First-principles data

compound & system & method & remark & result \\
\hline
bare rutile SnO2(110) & ordered monolayer of the sulfonic acid C4H10O3S (R-SO3H → RSO3* + H*, R = butyl, H* on a surface anion), 2.33 molecules per nm², 1 per cell & optB88-vdW on rev-vdW-DF2 geometries & this kind of calculation missed its lab check; sensitive to the slab's thickness; such changes were mostly too negative & Φ_coated − Φ_uncoated (step in E_vac at zero band bending) -1.97 eV \\
bare wurtzite ZnO(101̄0) & ordered monolayer of the alcohol C8H18O (R-OH → RO* + H*, R = octyl, H* on a surface anion), 4.47 molecules per nm², 3 per cell & BEEF-vdW on rev-vdW-DF2 geometries & this kind of calculation missed its lab check; such changes were mostly too negative; protons moved, so the layer isn't quite the equation's product & Φ_coated − Φ_uncoated (step in E_vac at zero band bending) -0.91 eV \\
clean GaN(101̄0) & ordered monolayer of the phosphonic acid C6H6F9O3P (R-PO(OH)2 → RPO3H* + H*, R = 1H,1H,2H,2H-perfluorohexyl, H* on a surface anion), 3.04 molecules per nm², 1 per cell & BEEF-vdW on rev-vdW-DF2 geometries & this kind of calculation missed its lab check; such changes were mostly too negative; protons moved, so the layer isn't quite the equation's product & Φ_coated − Φ_uncoated (step in E_vac at zero band bending) 2.50 eV \\
bare RuAl(110) & ordered monolayer of the amine C6H7N (R-NH2 → RNH2*, R = phenyl), 3.19 molecules per nm², 2 per cell & optB88-vdW on rev-vdW-DF2 geometries & this kind of calculation missed its lab check; r2SCAN+rVV10's magnetism here may be an artefact; such changes were mostly too negative; noisy by about 0.05 eV; a ring has leant over, and binds through its carbons & work function difference (coated minus uncoated) -1.92 eV \\
pristine Pt(111) & ordered monolayer of the alkyne C20H38 (R-C≡CH → RCC* + ½ H2, R = octadecyl), 3.75 molecules per nm², 1 per cell & r²SCAN+rVV10 on rev-vdW-DF2 geometries & this kind of calculation missed its lab check; such changes were mostly too negative & work function difference (coated minus uncoated) -2.36 eV \\